DFT results

formula & case & theory & remark & net reaction energy per atom removed [eV] \\
\hline
β-ZrF4(-111) & reaction Zr* + 4 F* + 2 SiH4(g) → Zr vacancy + ZrH2F2(g) + 2 SiH3F(g) at a top Zr atom (originally bonded to 6 F), 1.80 nm² cell & r²SCAN+rVV10 & this method missed its lab check on which materials etch & 5.06 \\
fluorinated (-111) facet of m-HfO2 carrying 18.3 F per square nanometre & reaction Hf* + 4 F* + 2 SiH4(g) → Hf vacancy + HfH2F2(g) + 2 SiH3F(g) at a top Hf atom (originally bonded to 6 F; already out on the surface, 6.3 Å from its lattice site), rebuilt surface structure, A_cell = 1.31 nm² & HSE06-D3(BJ)//r²SCAN+rVV10 & r2SCAN+rVV10 missed its lab check on which materials etch; the surface has many rebuilt forms, and lower ones may exist; the surface is metastable, as it has a lower form & 4.57 \\